DFT results

Mo2S3Te [P2/m, monoclinic] was studied in SCAN+rVV10, where its hole eff. mass (directional harmonic avg.) equals 1.053 m₀.
Within MACE-MPA-0+D3(BJ) (machine-learned potential), neutral antisite mercury on the sulfur sublattice (site 1 of 4) in Hg2S4Se3Zn5 [Cm, monoclinic] (42-atom host supercell, chemical potentials taken from the elemental phases) is found to have an E_f of 3.44 eV.
Within PET-OMAD-S (machine-learned potential), neutral antisite platinum on the tin sublattice in Pt4Sn [C2/c, monoclinic] (supercell of 30 atoms, under platinum-rich conditions) (remark: doubtful: it relaxed to a cell whose proportions differ from the given one's by over 8%) is found to have an E_f of 0.76 eV.
AgMgO6Se2 [C2/m, monoclinic] was studied in r2SCAN+D3(BJ), where its mean density of states in a window of roughly ±0.4 eV centred on E_F equals 0.214 states/eV per atom.
Within PBEsol, a neutral zinc monovacancy in BeTe2Zn [P-4m2, tetragonal] (32-atom simulation cell) (remark: doubtful: the moment doesn't fit the electron count, so bands are partly filled on this k-mesh) is found to have a total magnetic moment per cell of 0.889 μ_B and a largest on-site spin moment of 0.074 μ_B.
Within r2SCAN, a (001) slab of AlPd2 (about 15 Å thick, with gold in place of the outermost palladium) (remark: doubtful) is found to have a mean density of states in a window of roughly ±0.2 eV centred on E_F of 0.336 states/eV per atom.
Within LDA, a neutral cadmium monovacancy (site 2 of 6) in Cd6SSe4Te [Cm, monoclinic] (36-atom host supercell, chemical potentials taken from the elemental phases) (remark: doubtful: it includes the strain energy of another functional's geometry) is found to have an E_f of 3.21 eV.
Within SevenNet-0 (machine-learned potential), a MgRh3V2(110) slab [P4/mmm, tetragonal] (8.0 Å slab) is found to have a surface formation energy of 1.87 J m⁻².